amorphous HfO2 film surface with an areal OH density of 6.7/nm², diethylzinc adsorbed on a full inhibitor layer of butanethiol (bound by BuSH + OH* → C4H9S* + H2O; 3.3 per nm²), less one molecule per cell,, 1.19 nm² supercell, gas pressure 10 Pa by transition-state theory on r²SCAN+rVV10 (remark: not checked against measurements; one patch of a glass that a learned potential made; with estimated vibrations) → base-10 logarithm of the equilibrium fractional coverage of the intact adsorbate at 250 °C, without reactions -6.4